First-principles data

[r2SCAN+rVV10] Fr₃P₂ (C2/c): orbital-resolved DOS at EF for P 3p (eV⁻¹ per P atom) = 0.92
[r2SCAN+U+rVV10] Mg2MnBr6 (P-31m): max. atomic-sphere spin moment ms = 4.56 μ_B
[DFT-r2SCAN] BaSrRu₂Ge₂ (P4mm): absorption cross section per unit volume of a small sphere in water from 400 to 700 nm = 18 μm²/μm³, absorption cross section per unit volume of a small sphere in water from 700 to 1350 nm = 7.3 μm²/μm³
[r2SCAN+rVV10] Ag₄SBr₂ (P2₁/m): energy above hull (E_hull) = 61 meV/atom, cohesive energy per atom = 2.91 eV/atom, ρ = 6.28 g/cm^3